- monoclinic HfO2 in P21/c, Al on Hf's site next to interstitial H, net spin 1 μB at charge +1 and 0 μB at charge 0: r2SCAN (remark: the same atoms are lower as another defect; one charge would lose its carrier to a band) configuration-coordinate difference ΔQ between the q = +1 and q = 0 equilibrium geometries 2.39 amu^½ Å, max. atomic displacement, +1/0 0.14 Å
- 4H-SiC in P63mc, interstitial Ta, net spin 0 μB at charge +1 and 1 μB at charge 0: DD-r2SCAN configuration-coordinate difference ΔQ between the q = +1 and q = 0 equilibrium geometries 3.26 amu^½ Å, max. atomic displacement, +1/0 0.38 Å
- β-trisilicon tetranitride in P6$_3$/m, C$_{\mathrm{i}}$ defect, net spin 1 μB at charge +1 and 2 μB at charge 0, in a metastable form at charge 0: DD-r2SCAN configuration-coordinate difference ΔQ between the q = +1 and q = 0 equilibrium geometries 3.62 amu^½ Å, max. atomic displacement, +1/0 0.60 Å